{"formula": "B27-titanium monoboride", "case": "+3% (100) biaxial strain", "xc": "CHGNet 0.3.0 (machine-learned potential)", "E_strain [meV/atom]": 12.78, "mean in-plane stress σ∥ (positive = tensile) [GPa]": 6.040}
{"formula": "AlBNP", "sg": "P-6m2, no. 187", "case": "-1% (0001) biaxial strain", "xc": "PBE+D3", "E_strain [meV/atom]": 5.568, "mean in-plane stress σ∥ (positive = tensile) [GPa]": -6.047}
{"formula": "ordered Cd0.375Zn0.625S", "sg": "P3m1, no. 156", "case": "ε_[1-100] = +1%, uniaxial", "xc": "r2SCAN meta-GGA", "E_strain [meV/atom]": 0.375, "uniaxial stress σ (positive in tension) [GPa]": 0.691}
{"formula": "In3GaSe3S", "sg": "P3m1, no. 156", "case": "+3% (0001) biaxial strain", "xc": "DFT-LDA", "E_strain [meV/atom]": 12.52, "mean in-plane stress σ∥ (positive = tensile) [GPa]": 2.423}